PhSH adsorbed on α-cristobalite SiO2(101) with 2.4 OSiMe3 and 2.4 OH per nm², undissociated, 0.61 molecules/nm² by r²SCAN+rVV10 (remark: not checked against measurements; distant slab atoms move, so it may depend on the cell's size; one of several forms of this termination) -> adsorption energy (negative if bound) -0.67 eV
GeH₄/Si(110):H, with each top-layer Si bonded to a single H, undissociated, 0.80 molecules/nm² by RPBE-D3//r²SCAN+rVV10 (remark: not checked against measurements) -> adsorption energy (negative if bound) -0.15 eV